With r²SCAN, we obtain for Mg14AgSn (P4/mmm) a product of resistivity and electron mean free path along the least favourable axis of 12.8 ×10⁻¹⁶ Ω m². With r²SCAN, we obtain for Sc3Re2Si4 (C2/c) a product of resistivity and electron mean free path along the least favourable axis of 59.3 ×10⁻¹⁶ Ω m². Calculations on HfZrNi4Al2 (P-6m2) with r²SCAN yield a product of resistivity and electron mean free path along the least favourable axis of 14.7 ×10⁻¹⁶ Ω m². With r²SCAN, we obtain for Hf2GaSi (P21/m) a product of resistivity and electron mean free path along the least favourable axis of 31.2 ×10⁻¹⁶ Ω m². With r²SCAN, we obtain for Ti5Sn3P (P63/mcm) a product of resistivity and electron mean free path along the least favourable axis of 30.0 ×10⁻¹⁶ Ω m². With r²SCAN, we obtain for FeRu5 (Amm2) a product of resistivity and electron mean free path along the least favourable axis of 13.2 ×10⁻¹⁶ Ω m². With r²SCAN, we obtain for SrRhAl2 (Cmcm) a product of resistivity and electron mean free path along the least favourable axis of 37.8 ×10⁻¹⁶ Ω m². Calculations on NiIr2Pt (Pmm2) with r²SCAN yield a product of resistivity and electron mean free path along the least favourable axis of 7.56 ×10⁻¹⁶ Ω m² and a spin polarization of the current of -14 %.